cubic perovskite barium metastannate, temperature: 300, grain: 20, mass of: O, mass: 4.0 / Boltzmann equation in the hybrid HSE06, with O's mass set to 4 / mean lattice thermal conductivity in grains of 20 nm at 300 K by the Boltzmann equation in HSE06, with one element's mass changed: 6.71 W/(m K)
antifluorite dilithium sulfide, temperature: 300, grain: 20, mass of: S, mass: 16.0 / Boltzmann equation in the hybrid HSE06, with S's mass set to 16 / mean lattice thermal conductivity in grains of 20 nm at 300 K by the Boltzmann equation in HSE06, with one element's mass changed: 7.86 W/(m K)
CuAu-ordered GaAlN2 (P-4m2), temperature: 300, grain: 20, mass of: Al, mass: 69.7 / Boltzmann equation in the hybrid HSE06, with Al's mass set to 69.7 / mean lattice thermal conductivity in grains of 20 nm at 300 K by the Boltzmann equation in HSE06, with one element's mass changed: 23.04 W/(m K)
MoSiN4 (R3m, #160), temperature: 300, grain: 20, mass of: Si, mass: 88.9 / Boltzmann equation in the hybrid HSE06, with Si's mass set to 88.9 / mean lattice thermal conductivity in grains of 20 nm at 300 K by the Boltzmann equation in HSE06, with one element's mass changed: 15.58 W/(m K)